## Magnéli phase W18O49
revPBE results
site-resolved spin magnetic moment of W: 0.00 μB